Simulation summary

We ran r²SCAN on ordered Hg0.25Cd0.75S in P-43m and found that its ε∞ (r2SCAN) is 6.25.

When KYP2O7 in P2_1/m is calculated with r²SCAN, the ε∞ (r2SCAN) is 2.47.

When Sr3AlO4F in I4/mcm is calculated with r²SCAN, the ε∞ (r2SCAN) is 3.19.

When ZnMoO4 in P2/c is calculated with r²SCAN, the ε∞ (r2SCAN) is 5.47.

When MgHg2Te3 in Cc is calculated with r²SCAN, the ε∞ (r2SCAN) is 9.27.

We ran r²SCAN on ZnBeO2 in Pna21 and found that its ε∞ (r2SCAN) is 3.53.

We ran r²SCAN on In2GeSe in I-42d and found that its ε∞ (r2SCAN) is 13.53.

We ran r²SCAN on MgSi16O32 in P2/m and found that its ε∞ (r2SCAN) is 2.23.

When Sr3Al3N5 in P-1 is calculated with r²SCAN, the ε∞ (r2SCAN) is 4.89.

We ran r²SCAN on Ag2CdGeTe4 in I-4 and found that its ε∞ (r2SCAN) is 11.76.

When YSbSe3 in P21/m is calculated with r²SCAN, the ε∞ (r2SCAN) is 8.58.

We ran r²SCAN on Ca8Zn7SnO16 in Cm and found that its ε∞ (r2SCAN) is 4.44.